First-principles data

With DFT-r2SCAN, we obtain for Mg3Ni2Ge (Fd-3m, No. 227) a ΔEf of -0.30 eV/atom.
Calculations on Ni2SbTe (P-6m2, No. 187) with r²SCAN+rVV10 yield a ΔEf of -0.20 eV/atom.
With r²SCAN+rVV10, we obtain for Y5AuTe4 (I4/m, No. 87) a ΔEf of -1.45 eV/atom.
With r²SCAN+rVV10, we obtain for Ag2BiCuTe4 (I-42m, No. 121) a ΔEf of -0.02 eV/atom.